Calculated properties

## RhPb2 [I4/mcm]
HISS results
density of states N(E) averaged over approximately EF ± 0.2 eV: 0.370 states/eV per atom

## CaPdAlSi2 [I-4m2]
r2SCAN+rVV10 results
E_f: -0.7 eV atom⁻¹

## Ag2ZnSnS4 [I-42m], +0.5% biaxial strain in the (110) plane
DFT-PBEsol results
mean atomic volume: 22 Å³/atom

## CaHfPt2Al [I-4m2]
DFT (LDA) results
density of states N(E) averaged over approximately EF ± 0.2 eV: 0.695 states/eV per atom

## Y4SeO3F4 [I4mm]
DFT-r2SCAN results
remark: doubtful: the cell and its end members may not have kept one structure
YOF–YSeF mixing energy (P4/nmm endmembers as reference): 234.5 meV per atom

## Ca4SnAs7 [Cm]
DFT-PBEsol results
remark: doubtful
CaSn2–CaAs2 mixing energy (Cmcm endmembers as reference): -2.507 meV per atom

## RhPt2Zn [P4/mmm]
DFT-r2SCAN results
computed electronic band gap: 0.0 eV

## Sc6YInO12 [R-3], in the Sc6YGaO12 lattice
DFT-HSE06 results
average nearest-neighbor distance: 2.045 Å
average distance from the In site to its 6 nearest neighbors: 2.102 Å

## SrCu2Ge [R-3m], in the SrCu2Sn lattice
DFT-HSE06 results
density of states N(E) averaged over approximately EF ± 0.2 eV: 0.209 states/eV per atom
average band velocity magnitude at EF: 7.659 10⁵ m/s

## BaAgSi6 [P4/mmm]
DFT-PBEsol results
wavenumber of the lowest-lying optical phonon at the Brillouin zone centre (negative if imaginary): 54.85 1/cm

## MgZnC2N4 [R-3m], 1:1 superlattice
DFT-PBEsol results
low-frequency dielectric constant: 12

## AlB2-type TaB2 [P6/mmm]
sX-LDA results
computed electronic band gap: 0.0 eV
observed: band gap 0 eV (metallic, no gap)